Computed values

## the reaction Ir(cyclo[C(CHCH3)CHCHCHCH])* → Ir* + cyclo[C(CHCH3)CHCHCHCH]* on Ir(211)
harmonic transition-state theory on RPBE//rev-vdW-DF2 results
remark: an adsorbate's ring lies on the surface, and has nearly left its metal; the saddle has no imaginary mode on a rigid slab
log10 of the forward rate constant in s⁻¹ (200 °C): 0.1
log10 of the forward rate constant in s⁻¹ (300 °C): 2.3
log10 of the forward rate constant in s⁻¹ (400 °C): 3.9

## CH3CH(CH3)OH(ads) → CH3CH(CH3)O(ads) + H(ads) on Rh(111) at a CH2CHCH2 precoverage of 3.0 nm⁻², supercell area of 1.01 nm²
harmonic transition-state theory on RPBE//rev-vdW-DF2 results
remark: may be too fast, as any rise to the separated fragments isn't counted; the reactant is unbound in this method, so this means little
log10 of the forward rate constant in s⁻¹ (200 °C): 1.0
log10 of the forward rate constant in s⁻¹ (300 °C): 2.9
log10 of the forward rate constant in s⁻¹ (400 °C): 4.2

## the reaction MoO2(acac)2* → MoO2(acac)* + acac* on Mo(110) precovered with 1.7 acac per nm², 1.75 nm² cell, acac: acetylacetonate
harmonic transition-state theory on rev-vdW-DF2 results
remark: this method missed its lab check on clean surfaces' barriers; the layer rearranges into a higher form than its reference, and a lower one may exist; the search may have missed a lower arrangement of the layer; may be too fast, as any rise to the separated fragments isn't counted
log10 of the forward rate constant in s⁻¹ (200 °C): 1.9
log10 of the forward rate constant in s⁻¹ (300 °C): 3.8
log10 of the forward rate constant in s⁻¹ (400 °C): 5.2
log10 of the reaction probability per collision from the gas (300 °C, if the layer doesn't block it): 0.0

## dissociation of adsorbed Si2H6 into 2 adsorbed SiH3 on Ru(0001) at a Cl precoverage of 5.9 nm⁻², supercell area of 1.02 nm²
harmonic transition-state theory on RPBE//rev-vdW-DF2 results
remark: an adsorbate has partly split; it may split as it lands; the barrier may be too low, as DFT didn't follow the whole path
log10 of the forward rate constant in s⁻¹ (200 °C): 7.1
log10 of the forward rate constant in s⁻¹ (300 °C): 8.1
log10 of the forward rate constant in s⁻¹ (400 °C): 8.7

## SiHN(CH3)2* → N(CH3)2* + SiH* on the Ni/Si-terminated NiSi(010) surface (b < a < c)
harmonic transition-state theory on rev-vdW-DF2 results
remark: this method missed its lab check on barriers
log10 of the forward rate constant in s⁻¹ (200 °C): 10.5
log10 of the forward rate constant in s⁻¹ (300 °C): 11.0
log10 of the forward rate constant in s⁻¹ (400 °C): 11.4
log10 of the backward rate constant in s⁻¹ (300 °C, per site at unit coverages): 11.7

## reaction Cu(Me-amd)* → Cu* + Me-amd* on Al/Cu-terminated θ-CuAl2(101), Me-amd: N,N'-dimethylacetamidinate
harmonic transition-state theory on r2SCAN+rVV10//rev-vdW-DF2 results
remark: the same calculation in rev-vdW-DF2 missed its lab check on barriers
log10 of the forward rate constant in s⁻¹ (200 °C): 6.6
log10 of the forward rate constant in s⁻¹ (300 °C): 7.6
log10 of the forward rate constant in s⁻¹ (400 °C): 8.3
log10 of the backward rate constant in s⁻¹ (300 °C, per site at unit coverages): 10.4
log10 of the reaction probability per collision from the gas (300 °C): 0.0

## the reaction Ru(C2H5)F4* → RuF4* + C2H5* on Al/Ru-terminated RuAl(110)
harmonic transition-state theory on rev-vdW-DF2 results
remark: this method missed its lab check on barriers; only an estimate, as no saddle converged
log10 of the forward rate constant in s⁻¹ (200 °C): -0.5
log10 of the forward rate constant in s⁻¹ (300 °C): 1.9
log10 of the forward rate constant in s⁻¹ (400 °C): 3.6
log10 of the backward rate constant in s⁻¹ (300 °C, per site at unit coverages): -1.5

## surface step H2* → 2 H* over the Si-terminated (112) facet of the tetragonal polymorph of WSi2 carrying 12.1 O per nm², supercell area of 1.24 nm²
harmonic transition-state theory on r2SCAN+rVV10//rev-vdW-DF2 results
remark: the same calculation in rev-vdW-DF2 missed its lab check on clean surfaces' barriers; the surface itself rearranges; the barrier may be too high, as the path starts above the reactants' lowest state; the layer rearranges into a higher form than its reference, and a lower one may exist; may include a further rebuilding of the surface
log10 of the forward rate constant in s⁻¹ (200 °C): 3.6
log10 of the forward rate constant in s⁻¹ (300 °C): 4.8
log10 of the forward rate constant in s⁻¹ (400 °C): 5.6

## SiH2Cl2* → SiHCl2* + H* on the Si-terminated Mo3Si(110) surface with 3.7 PF3/nm² preadsorbed, supercell area of 1.35 nm²
harmonic transition-state theory on RPBE//rev-vdW-DF2 results
remark: the layer rearranges into a higher form than its reference, and a lower one may exist; an adsorbed state may be short-lived; the reactant is unbound in this method, so this means little
log10 of the forward rate constant in s⁻¹ (200 °C): 12.4
log10 of the forward rate constant in s⁻¹ (300 °C): 12.6
log10 of the forward rate constant in s⁻¹ (400 °C): 12.7

## the reaction CH2CCHCC* → CH2CCH* + C2* on Al/Cu-terminated η2-CuAl(001) (axes b < c < a)
harmonic transition-state theory on r2SCAN+rVV10//rev-vdW-DF2 results
remark: the same calculation in rev-vdW-DF2 missed its lab check on barriers; the surface itself rearranges
log10 of the forward rate constant in s⁻¹ (200 °C): -4.7
log10 of the forward rate constant in s⁻¹ (300 °C): -1.6
log10 of the forward rate constant in s⁻¹ (400 °C): 0.5
log10 of the backward rate constant in s⁻¹ (300 °C, per site at unit coverages): 2.6

## TiCl4* → TiCl3* + Cl* on Si-terminated C54-TiSi2(111) with preadsorbed CH3 at 8.8 nm⁻², supercell area of 1.36 nm²
harmonic transition-state theory on RPBE//rev-vdW-DF2 results
remark: the surface itself rearranges; an adsorbed state may be short-lived; may include a further rebuilding of the surface; may be too fast, as any rise to the separated fragments isn't counted
log10 of the forward rate constant in s⁻¹ (200 °C): -14.5
log10 of the forward rate constant in s⁻¹ (300 °C): -9.8
log10 of the forward rate constant in s⁻¹ (400 °C): -6.5

## CH2CHCH2* → CH2CHCH* + H* on the Ni-terminated (100) surface of δ-Ni2Si (b < a < c setting) with 5.7 SiCl/nm² preadsorbed, supercell area of 1.05 nm²
harmonic transition-state theory on r2SCAN+rVV10//rev-vdW-DF2 results
remark: the same calculation in rev-vdW-DF2 missed its lab check on clean surfaces' barriers; the layer rearranges into a higher form than its reference, and a lower one may exist
log10 of the forward rate constant in s⁻¹ (200 °C): -0.2
log10 of the forward rate constant in s⁻¹ (300 °C): 2.2
log10 of the forward rate constant in s⁻¹ (400 °C): 3.8
log10 of the backward rate constant in s⁻¹ (300 °C, per site at unit coverages): 5.4

## the reaction MoH2Cp2* → MoH2(cyclo[CCHCHCHCH])(Cp)* + H* on Si-terminated tetragonal MoSi2(112) precovered with 6.1 Cl per nm², 1.65 nm² cell
harmonic transition-state theory on RPBE//rev-vdW-DF2 results
remark: the surface itself rearranges; includes a transfer of charge that depends on the cell, and is probably overstated; the layer rearranges into a higher form than its reference, and a lower one may exist; the search may have missed a lower arrangement of the layer; may include a further rebuilding of the surface; may be too fast, as any rise to the separated fragments isn't counted
log10 of the forward rate constant in s⁻¹ (200 °C): -29.0
log10 of the forward rate constant in s⁻¹ (300 °C): -21.8
log10 of the forward rate constant in s⁻¹ (400 °C): -16.8

## Hf(NH3)Br4*-to-Hf(HBr)(NH2)Br3* step over the Hf/N-terminated HfN(100) facet
harmonic transition-state theory on r2SCAN+rVV10//rev-vdW-DF2 results
remark: the same calculation in rev-vdW-DF2 missed its lab check on barriers
log10 of the forward rate constant in s⁻¹ (200 °C): -4.0
log10 of the forward rate constant in s⁻¹ (300 °C): -1.1
log10 of the forward rate constant in s⁻¹ (400 °C): 1.0
log10 of the backward rate constant in s⁻¹ (300 °C): 11.7

## reaction Zr(MeCp)* + H* → Zr* + MeCpH* on Si-terminated ZrSi2(021) (axes c < a < b), MeCpH: 1-methylcyclopentadiene
harmonic transition-state theory on r2SCAN+rVV10//rev-vdW-DF2 results
remark: the same calculation in rev-vdW-DF2 missed its lab check on barriers; the path's real top is probably higher; only an estimate, as no saddle converged
log10 of the forward rate constant in s⁻¹ (200 °C, per site at unit coverages): -21.7
log10 of the forward rate constant in s⁻¹ (300 °C, per site at unit coverages): -15.4
log10 of the forward rate constant in s⁻¹ (400 °C, per site at unit coverages): -11.0
log10 of the backward rate constant in s⁻¹ (300 °C, per site at unit coverages): 4.3

## decomposition of ScBr3* to ScBr2* + Br* on the Al/Sc termination of Al3Sc(111) in the presence of preadsorbed aluminum (16.4 atoms/nm²), supercell area of 1.16 nm²
harmonic transition-state theory on r2SCAN+rVV10//rev-vdW-DF2 results
remark: the same calculation in rev-vdW-DF2 missed its lab check on clean surfaces' barriers; the surface itself rearranges; the barrier may be too high, as the path starts above the reactants' lowest state; may be too fast, as any rise to the separated fragments isn't counted
log10 of the forward rate constant in s⁻¹ (200 °C): 4.0
log10 of the forward rate constant in s⁻¹ (300 °C): 5.5
log10 of the forward rate constant in s⁻¹ (400 °C): 6.6